First-principles data

We ran GGA-PBEsol on CaRh3SiGe [P-6m2] and found that its ρλ along the c-axis is 6.469 10⁻¹⁶ Ω m², its ν_H is 0.275, its speed of sound (longitudinal, polycrystalline) is 6.008 km/s, its transverse wave speed c_T in a polycrystalline solid is 3.347 km/s and its Debye temperature from elastic wave velocities is 437.4 K. When TaPtSi [P63mc] is calculated with r²SCAN, the ρλ along the c-axis is 15.20 10⁻¹⁶ Ω m². We ran r²SCAN on SrPtGe2Si [I4mm] and found that its ρλ along the c-axis is 18.13 10⁻¹⁶ Ω m². When SrCdZnSi2 [I-4m2] is calculated with GGA-PBEsol, the ρλ along the c-axis is 36.66 10⁻¹⁶ Ω m².